Hf in P63/mmc, interstitial Ag by RPBE on r2SCAN geometries (remark: not checked against measurements) → solution energy (against bulk Ag) 3.57 eV
zinc blende SiGe, point defect Ni_Si, an ordered alloy, charge +1, spin 1/2, about C3v symmetry by DD-PBE0 on HSE06 geometries (remark: sensitive to the k-mesh) → net spin on all the Ge atoms 0.38 electrons, net spin on all the Ni atoms 0.38 electrons, net spin on all the Si atoms 0.24 electrons
bare Ir(111) surface, band of the bend of CH bonded to two C and Ru (mixed with the bend of CH bonded to two C and Ir; the 2nd highest in wavenumber of 6 such; one mode per cell) at the reacting site after the step RuCp2 → Ru(C5H5)* + C5H5*, 1.0 nm² cell by r2SCAN+rVV10 (remark: the product may have lower forms) → share of the named motion in the band 63 %
H-covered (0001) surface of AlN, reaction GaCl(g) + H* → GaHCl* (insertion in a surface bond) at a surface Al atom, H on three top atoms in four, 1.00 nm² cell by HSE06-D3(BJ)//r2SCAN+rVV10 (remark: not checked against measurements; other bonds change too) → reaction energy (from the separated reactants to the product) -2.57 eV
hexagonal gallium mononitride, (P_N + F_i) complex, net spin 1 μB at charge +2 and 0 μB at charge +1, in a metastable form at charge +1 by r2SCAN meta-GGA (remark: it has rearranged away from the named sites; one charge is never the lowest (negative U); this method missed its lab check) → transition level above valence band (+2/+1) 1.10 eV, transition level below conduction band (+2/+1) 1.26 eV
oxygen vacancy in 3:2:1 amorphous In-Ga-Zn oxide (In:Ga:Zn cation ratio), mean over samples by DD-PBE0 + transition-state theory with r2SCAN prefactors (remark: a learned potential made the glass; not checked against measurements) → log10 of the defect's diffusivity in cm²/s (charge +2, at 100 °C) -20.1
bare Rh(111) surface, band of the skeletal bend at C bonded to Ni and O (mixed with the skeletal bend at Ni bonded to three C and three Rh; 2 modes per cell) at the reacting site after the step Ni(CO)4 → Ni(CO)3* + CO*, 1.0 nm² cell by r2SCAN+rVV10 (remark: the product may have lower forms) → share of the named motion in the band 38 %
Y2O3 in the amorphous state, one Ar atom, at one cell's bottleneck, centred 1.71 Å from the nearest atom of the undisturbed glass, closest contact Ar to O 2.61 Å by r2SCAN+rVV10 (remark: a learned potential made the glass; bonds of the glass change; a lower path may be missing) → length of the hop over the barrier 0.9 Å, largest net move of an atom of the glass in the hop over the barrier 1.6 Å, barrier of that single hop from its shallower side (at coarser settings) 0.39 eV, barrier of that single hop from its deeper side (at coarser settings) 0.78 eV
the aqueous equilibrium [Cr(C3H2O4)(H2O)4]⁺ ⇌ [Cr(C3H2O4)(OH)(H2O)3] + H⁺, ligand, in any protonation state: malonate by r2SCAN-D4/SMD//B3LYP-D4 with no outer waters and a literature proton hydration energy (remark: the same calculation in ωB97M-V/SMD missed its lab check; the method's mean absolute error on like measurements is 4.0 log units) → pKa at 25 °C 1.5
monoclinic zirconium(IV) oxide in No. 14, (Ge_Zr + Hf_Zr) complex, charge +1, spin 1/2, about C1 symmetry, nucleus: Hf with 7 O at 2.02 to 2.26 Å, part of the defect, 2.13 Å from the atom with the most spin by DD-PBE0 on HSE06 geometries (remark: the isotropic part lacks core polarization) → isotropic ¹⁷⁷Hf hyperfine coupling a -20.3 MHz, axial ¹⁷⁷Hf hyperfine coupling b (A∥ = a + 2b) -0.66 MHz
KTaO3 (potassium metatantalate) in No. 221, mode I cleavage on (100), cubic perovskite structure, cut between atomic planes 2.00 Å apart, with K and O outermost on one side and Ta and O on the other by r2SCAN meta-GGA (remark: on a k-mesh that may miss the band edges) → calculated band gap (at a rigid opening of 0.15 Å) 2.20 eV, calculated band gap (at a rigid opening of 0.3 Å) 1.77 eV, calculated band gap (at a rigid opening of 0.45 Å) 1.36 eV, calculated band gap (at a rigid opening of 0.6 Å) 0.99 eV, calculated band gap (at a rigid opening of 0.8 Å) 0.54 eV, calculated band gap (at a rigid opening of 1.05 Å) 0.12 eV
SiI2 on a tetragonal MoSi2(110) surface terminated by both Mo and Si atoms by detailed balance with unit sticking on RPBE//rev-vdW-DF2 (remark: the same calculation in rev-vdW-DF2 missed its lab check on binding energies; some starts fell apart, so it may be short-lived) → log10 of the desorption rate constant in s⁻¹ (200 °C) -4.2, log10 of the desorption rate constant in s⁻¹ (300 °C) -0.6, log10 of the desorption rate constant in s⁻¹ (400 °C) 2.0
Si–N bond cleavage by OH⁻ at SiF2-NH in the SiF2NH(SiH2NH)3 ring (silicon nitride cluster model) in aqueous solution, 3 further explicit waters, etchant at 1 mol/L, associative path by ωB97M-V/C-PCM//B3LYP-D4 (remark: this method missed its lab check; the change with temperature is unreliable; ωB97M-V's Si-N barriers are far below those from measured etch rates) → log10 of the Eyring rate per bond in s⁻¹ (80 °C, 1 mol/L of etchant) 4.0
monoclinic P21/c HfO2 with 18.8% cation-site Ho doping and 4.69% of O sites vacant for charge compensation, stress-free, one quasi-random Hf26Ho6O61 cell by HSE06 hybrid DFT (remark: not checked against measurements; 4f levels left out) → calculated band gap (counting any defect levels) 5.4 eV
wet etching of the Si-C bond of SiF3-CH=CH2 by HF2⁻ (cluster for a low-k film before or after plasma treatment), 3 further explicit waters, etchant at 1 mol/L, associative path by DLPNO-CCSD(T)/CBS//B3LYP-D4 plus ωB97M-V/SMD solvation (remark: this method missed its lab check; no saddle was found, so a constrained structure stands in for it) → Gibbs energy of the first transition state relative to the separated reactants (Si-F forms, 25 °C) 31.4 kJ/mol
one extra Ba atom in porous carbon-doped silicon oxide (SiCOH) with two methyl groups for each three Si, charge +2, mean over cells by DD-PBE0 on r2SCAN geometries (remark: not checked against measurements; the glass is a bond-switching model) → barrier to migrate 10 Å from its lowest site 1.38 eV